First-principles data

compound  symmetry  functional  longitudinal speed of sound in a polycrystal [km/s]  transverse speed of sound in a polycrystal [km/s]  elastic Debye temperature [K]
TiNbWAl  F-43m  PET-OMat-S (machine-learned potential)  5.155  2.352  309.2
Al4CoNiPt4  Amm2  r²SCAN  4.987  2.549  355.3